Computed values

| crystal | theory | remark | vacancy-mediated migration barrier of substitutional Co on Cu sites along [310], as an Co–vacancy pair [eV] | vacancy-mediated migration barrier of substitutional Co on Cu sites along [-130], as an Co–vacancy pair [eV] | barrier to cobalt migration by an interstitial or interstitialcy mechanism along [310] [eV] | barrier to cobalt migration by an interstitial or interstitialcy mechanism along [-130] [eV] |
|---|---|---|---|---|---|---|
| Co diffusion along the Σ5 (001) twist grain boundary in fcc Cu | DFT-PBEsol | the same calculation in r2SCAN missed its lab check | 0.32 | 0.32 | 0.27 | 0.27 |